DFT results

hydroxylated (101) face of α-cristobalite SiO2 with 4.9 OH nm⁻² present as single silanols, band of the C-C stretch of CH bonded to two C and Ru (mixed with the bend of CH bonded to two C and Ru; the higher in wavenumber of 2 such; 2 modes per cell) at the reacting site before the step O-Ru(C5H5)* + H2O → O-Ru(OH)* + CpH (earlier: RuCp2 binds at O-H and loses Cp as CpH), in-plane cell area of 1.6 nm² / rev-vdW-DF2 (remark: not checked against measurements) / per-cell infrared absorption intensity for light polarized normal to the surface 0.6 km/mol
a-InGaZnO4 with 6.9 surface OH sites per nm², band of the Ga-O stretch of O bonded to Ga and Si (one mode per cell) at the reacting site before the step O-SiH2(NEt2)* + H2O → O-SiH2(OH)* + HNEt2 (earlier: SiH2(NEt2)2 binds at O-H and loses NEt2 as HNEt2), in-plane cell area of 1.2 nm² / rev-vdW-DF2 (remark: not checked against measurements; one small patch, and a learned potential made the glass) / per-cell infrared absorption intensity for light polarized normal to the surface 9.7 km/mol
(110)-oriented silicon with hydrogen surface termination outside the reaction site, band of the bend of SiH bonded to Ge and two Si (2 modes per cell) beside the reacting site before the step B2H6(g) → BH3* + BH3(g) (at two bonded surface atoms (bare Ge and bare Ge)), in-plane cell area of 1.3 nm² / DFT-PBEsol (remark: not checked against measurements) / per-cell infrared absorption intensity for light polarized normal to the surface 0.9 km/mol
β-Si3N4(0001) with 6.0 NH2 and 6.0 NH per nm², band of the wag of NH2 bonded to Hf and Si (mixed with the Si-N stretch of NH bonded to Hf and Si; the higher in wavenumber of 2 such; 2 modes per cell) at the reacting site after the step N-H* + N-HfCl3* → (N)2HfCl2* + HCl (earlier: HfCl4 binds at N-H and loses Cl as HCl), 1.5 nm² cell / DFT-PBEsol (remark: not checked against measurements; another conformer than in r2SCAN+rVV10; the product may have lower forms; rough, from few k-points) / IR intensity per cell summed over both in-plane directions 1000 km/mol